First-principles data

A neutral Y_Au center (8-fold site) in tetragonal Au4RhY5 in P4/mmm, no. 123 (40-atom cell, from the pure elements) was studied in MS0 (remark: doubtful: it includes the strain energy of another functional's geometry), where its formation energy equals 3.30 eV.
Within HSE06 hybrid DFT, the (110) surface of W2Rh3Zn in P4/mmm (3.9 Å film) is found to have an average DOS within approximately ±0.2 eV of the Fermi level of 0.860 states/eV per atom.
The (110) face of orthorhombic SnSrS2 in Pmn21, no. 31 (11.7 Å film) was studied in r2SCAN meta-GGA, where its specific surface energy equals 0.65 J/m^2.
The (101) surface of IrPtSn4 in P4/mmm (3.7 Å film) was studied in r2SCAN+rVV10, where its specific surface energy equals 0.96 J/m^2.